First-principles data

(213) twin grain boundary in MnP-structure NiSi by r2SCAN meta-GGA -> distance from the center of the largest interstitial hole to the nearest nucleus 1.95 angstrom
α-quartz SiO2 (space group P3_221), vanadium-on-silicon substitution, charge -1, spin 1, about C2 symmetry, nucleus: O with 2 Si at 1.61 to 1.63 Å, 4.04 Å from the atom with the most spin, mean of 2 alike by r2SCAN on HSE06 geometries -> ¹⁷O quadrupole coupling constant -4.94 MHz, ∫(ρ↑ − ρ↓) dV over the atom's Voronoi cell 0.001 electrons
amorphous In-Ga-O with In:Ga = 2:1, O atom (bonded to 2 In and 2 Ga at 1.89 to 2.23 Å), melt-quench model no. 2, without defects by r2SCAN meta-GGA (remark: such values missed their lab check; a learned potential made the glass) -> ¹⁷O quadrupolar coupling constant C_Q -1.56 MHz, quadrupole asymmetry parameter η 0.63
MoO2I2 adsorbed on the (110) facet of Mo3Si with Si as the terminating layer by rev-vdW-DF2 -> Mo-I bond length of the adsorbed species 2.87 angstrom, Mo-O bond length of the adsorbed species 2.06 angstrom
single K atom on unsupported graphene with a six-carbon pore, one hexagon in size, whose 6 pore-edge atoms are substituted by O by r2SCAN+rVV10 (remark: not checked against measurements; the atom falls into the opening, which then holds it; leaving the opening costs more) -> ΔE‡ for passage through the sheet, relative to the landing site 0.00 eV
H_O substitutional defect in the TiN(001)/m-HfO2(010)/TiN(001) heterostructure with 7.5 O/nm² in excess, d = 2.0 Å from the electrode's outermost plane, interface 1, 1 Hf + 1 Ti coordination, 9.4×10¹³ cm^-2 by LAK (remark: one site in one model; the defect moves or rebonds away from this site) -> electrons donated by the defect to the electrode (Bader) 1.61, net Bader charge of the H atom 0.65 e
zinc-blende InP (space group F-43m), chromium interstitial by r2SCAN+rVV10 with HSE06 band edges (remark: a lower state may be missing; a further charge may be stable) -> minimum stable charge state 0.00 e
pair of neutral Kr and I atoms in vacuum, collision treated classically, repulsive wall only, lowest state found, as a function of relative translational energy by scalar-relativistic ωB97M-V (remark: not checked against measurements) -> σ_m at 100 eV 5.69 Å², σ_m at 300 eV 3.43 Å², σ_m at 1000 eV 1.85 Å², σ_m at 3000 eV 0.964 Å²
an isolated pair of neutral Li and Ag atoms, lowest electronic state found, classical scattering by the repulsive part of the potential, by centre-of-mass energy by scalar-relativistic Hartree-Fock (remark: not checked against measurements) -> σ_m at 100 eV 2.05 Å², σ_m at 300 eV 1.05 Å², σ_m at 1000 eV 0.456 Å², σ_m at 3000 eV 0.183 Å²
(2×1) phase of H-covered Si(001), reaction SnH4(g) + H* → SnH3* + H2(g) (exchange with a surface group; the two bonds swap partners) at a surface Ge atom next to Si, slab model with a 2.36 nm² lateral cell by ωB97M-V//r2SCAN+rVV10 (remark: not checked against measurements) -> E_ads before reaction (negative = bound) -0.31 eV, energy of reaction between isolated reactants and isolated products -0.61 eV, reaction energy from separated reactants to adsorbed products, before desorption -0.70 eV, E_des (product) 0.09 eV
B-Ta2O5, rhenium-on-tantalum substitution, each chemical potential set to the energy per atom of the pure element by HSE06 hybrid DFT (remark: a hybrid suits this metal reservoir poorly; not checked against measurements) -> defect formation energy of the -2 charge state for E_F at the valence band edge 13.17 eV, defect formation energy of the -3 charge state for E_F at the valence band edge 17.76 eV
the gas-phase reaction ZrH4 + NH3 → ZrH3(NH2) + H2 by ωB97M(2)//PBE0-D3(BJ) (remark: not checked against measurements) -> reaction enthalpy at 298 K -133.5 kJ/mol
elementary step BH3* → BH2* + H* on Cl-covered Mo(110) with 5.3 preadsorbed Cl atoms per nm², slab area 1.12 × 10⁻¹⁴ cm² per cell by rev-vdW-DF2 (remark: not checked against measurements; the layer rearranges into a higher form than its reference, and a lower one may exist) -> reaction energy relative to isolated adsorbed species, without coadsorbate interactions -0.30 eV
AlHI2 adsorbed on Al/Ir-terminated IrAl(110) by optB88-vdW//rev-vdW-DF2 (remark: the same calculation in rev-vdW-DF2 missed its lab check on binding energies; a bond is so stretched that an adsorbate may be little more than its pieces; some starts fell apart, so it may be short-lived) -> harmonic free energy of adsorption at 10 Pa and 200 °C -1.86 eV, harmonic free energy of adsorption at 10 Pa and 300 °C -1.60 eV, harmonic free energy of adsorption at 10 Pa and 400 °C -1.33 eV
HNEt2 adsorbed on bare Rh(111), coverage 1.01 per nm², intact by r2SCAN+rVV10 -> substrate deformation energy E_def,sub 0.09 eV, molecular deformation energy on adsorption 0.16 eV, interaction energy of the deformed adsorbate and surface -1.93 eV, E_c^nl contribution to E_ads -0.54 eV
wurtzite AlN with Ti on 8.33% of the cation sites and C on 8.33% of the anion sites, unstressed, disorder represented by a single Al44Ti4C4N44 quasirandom cell by DFT-LDA (remark: the same calculation in r2SCAN+rVV10 missed its lab check) -> ε_∞ perpendicular to c 5.02, optical dielectric constant along the c-axis 5.40
Cl_i in low-density a-InGaZnO4 (ρ = 5.53 g/cm³), at a site where it relaxes in charge state -1 to a chloride ion with one Cl–Ga bond of 2.45 Å and two Cl–In bonds of 2.65 and 2.98 Å, Fermi level at the CBM, relative to ½Cl2 by HISS (remark: a learned potential made the glass; not checked against measurements; one site in one model) -> defect formation energy E^f[X^q] for q = -1 -1.67 eV
a regular Hf-O bond near the interface of amorphous HfO2 on amorphous In3GaZn2O8, 1.7 Å into the amorphous HfO2 from interface 1, total charge 0, reaction: among the atoms of Hf-O + H2, a step that breaks Zn-O and H-H and forms In-H, Zn-O and O-H by HISS + transition-state theory with a kT/h prefactor (remark: one path at one site in one model; a more direct path may be much lower; not checked against measurements) -> log10 of the ZPE-corrected forward rate constant in s⁻¹ at 125 °C 7.8, log10 of the ZPE-corrected forward rate constant in s⁻¹ at 400 °C 10.1, log10 k_−1 (k_−1 in s⁻¹, reverse step, ZPE-corrected) at 125 °C 5.6, log10 k_−1 (k_−1 in s⁻¹, reverse step, ZPE-corrected) at 400 °C 8.8
In-Ga-Zn oxide (amorphous, 3:2:1 metal atomic ratio), O atom (bonded to 1 In, 2 Ga and 1 Zn; to 1 In and 2 Ga without the defect; 2.98 Å from the defect) at an O vacancy holding one H (charge +1; as H on metal; the missing O was bonded to 2 In and 1 Zn; nearest metals In at 1.9 Å, Zn at 2.3 Å, In at 2.6 Å, Ga at 2.9 Å and Ga at 3.3 Å) by r2SCAN meta-GGA (remark: such values missed their lab check; a learned potential made the glass; includes a lasting rearrangement of the glass) -> ¹⁷O quadrupolar coupling constant C_Q 2.29 MHz, quadrupole asymmetry parameter η 0.72
(11-20)-oriented 4H-SiC with hydrogen surface termination outside the reaction site, band of the rock of SiH3 bonded to C (mixed with the motion of the slab's own bonds; the lower in wavenumber of 2 such; one mode per cell) at the reacting site after the step SiH4(g) → SiH3* + H* (at two bonded surface atoms (bare Si and bare C)), computational cell 1.1 nm² in area by DFT (PBEsol) (remark: the product may have lower forms; less sure, as it couples to atoms that were held) -> band position (harmonic approximation) 569 cm⁻¹
MgO (space group Fm-3m), interstitial Al, charge +3, no free-carrier scattering, 1e20 defects/cm³ by r2SCAN + T-matrix and Boltzmann transport (remark: this method missed its lab check on dopants that give free carriers; the defect's scattering is probably a little low) -> average inverse relaxation time for phonon-defect scattering at 2 THz 80 ns⁻¹, average inverse relaxation time for phonon-defect scattering at 3 THz 370 ns⁻¹, average inverse relaxation time for phonon-defect scattering at 4 THz 690 ns⁻¹, average inverse relaxation time for phonon-defect scattering at 6 THz 290 ns⁻¹, average inverse relaxation time for phonon-defect scattering at 8 THz 250 ns⁻¹, average inverse relaxation time for phonon-defect scattering at 12 THz 330 ns⁻¹
substitutional Cl on Ni sites at the Σ3 (111)[1-10] STGB in CsCl-structured NiAl, solute concentration per unit boundary area: 1.76 nm⁻² by LAK + Landauer transport (remark: the same calculation in r2SCAN missed its lab check on pure metals' clean boundaries; may not be converged) -> increase in resistance-area product over the clean boundary 0.463 fΩ m², resistance-area product 1.18 fΩ m², ⟨R⟩, average electron reflection probability 56.0 %, Landauer–Büttiker conductance per unit area 0.4741 ×10¹⁵ S/m²
W/1T-HfSe2 monolayer with one upper-face Se monovacancy (one W atom, no substrate) by RPBE on r2SCAN+rVV10 geometries (remark: the same calculation in r2SCAN+rVV10 missed its lab check; may not be converged) -> transition-state energy for penetration relative to the free atom -2.57 eV, energy of the penetration transition state referenced to the adatom on the pristine sheet 1.27 eV
gas-phase dissociative ionization e⁻ + PhNO2 → C6H4NO2⁺ (SMILES O=[N+]([O-])c1[c]cccc1) (rearranged) + H + 2 e⁻, parent molecule: nitrobenzene by ωB97M-V//ωB97X-D3(BJ) -> E_th (thermochemical, 0 K) 12.47 eV
PtAl2 (space group Fm-3m), (110) cleavage, fluorite structure, cleaved between atomic layers 2.09 Å apart, both surfaces terminated by Pt and Al by PBEsol on rescaled r2SCAN geometries (remark: not checked against measurements) -> relaxed work of separation W_sep in the 1×1 surface cell (both surfaces combined) 3.02 J/m^2, unrelaxed cleavage energy (total for both faces) 3.11 J/m^2, ideal cleavage strength (rigid separation, estimated at the opening where the r2SCAN stress peaks) 20.4 GPa
Cu2O(100) with 5.6 bridging OH per 100 Å² (model for the native oxide on copper), Mo(C6H6)2 adsorbed, 1.43 nm² of surface per supercell by transition-state theory on optB88-vdW//r2SCAN+rVV10 (remark: not checked against measurements; a structure isn't fully relaxed) -> Arrhenius E_a for molecular desorption at 250 °C 0.83 eV, log10 of the molecular desorption rate constant in s⁻¹ at 150 °C 6.6, log10 of the molecular desorption rate constant in s⁻¹ at 250 °C 8.5, log10 of the molecular desorption rate constant in s⁻¹ at 350 °C 9.8, log10 of the molecular desorption rate constant in s⁻¹ at 450 °C 10.7
In-Ga-Zn oxide (amorphous, 10:1:1 metal atomic ratio), In atom (bonded to 5 O; 2.60 Å from the defect) at interstitial H (charge -1; as a hydroxyl; nearest metals Zn at 2.3 Å, Ga at 2.4 Å, In at 2.6 Å, In at 2.6 Å and In at 2.9 Å) by r2SCAN meta-GGA (remark: not checked against measurements; a learned potential made the glass; it may ionize in a larger cell; metals trap two of the electrons, and in HSE06 such forms are almost never as stable as charge +1; includes a lasting rearrangement of the glass; without the cell's charged background, about 0.2 eV higher per unit of positive charge; with the core hole its sign may differ) -> initial-state chemical shift of the In 1s binding energy from its mean in the defect-free film 0.01 eV, In 1s binding energy shift in the initial-state approximation, relative to the same atom without the defect 0.04 eV
Ru(0001)-(2×2) with 0.25 ML of O in hcp sites, C atom (bonded to 3 H and C) of intact adsorbed MeCHO, adsorption density 0.99 nm⁻² by RPBE ΔSCF on r2SCAN+rVV10 geometries (remark: not checked against measurements; the hole is probably overscreened in this small cell) -> core-level C 1s binding-energy shift (relative to C bonded to 3 H and C in gaseous MeCHO, after adding the adsorbate-free surface's work function) -0.77 eV
the reaction CH3C* → CH3* + C* on Si-terminated C54-TiSi2(111) by harmonic transition-state theory on r2SCAN+rVV10//rev-vdW-DF2 (remark: the same calculation in rev-vdW-DF2 missed its lab check on barriers; the surface itself rearranges) -> log10 of the reverse rate coefficient in s⁻¹ per surface site at 300 °C, for unit coverages of the reacting species 0.7
gas-phase reaction cyclo[C(CH2CH3)CH2CH2CH2CH2CH] → cyclo[C(CH2CH3)CHCH2CH2CHCH] + H2 by ωB97M(2)//PBE0-D3(BJ) (remark: the same calculation in ωB97M-V missed its lab check on main-group barriers) -> ΔH‡_298 (single step) 264.0 kJ/mol
O vacancy with two H inside, in amorphous InGaO (cation ratio In:Ga = 1:2), Fermi level at the conduction-band minimum, relative to ½O2 and ½H2 by HSE06 (relaxed in HSE06) (remark: a learned potential made the glass; not checked against measurements) -> std. dev. of formation energy over sites, q = +2 0.32 eV, std. dev. of formation energy over sites, q = 0 0.40 eV
gaseous NiF3, name: nickel trifluoride by ωB97M-V//ωB97X-D3(BJ) -> ground-state 2S + 1 value 4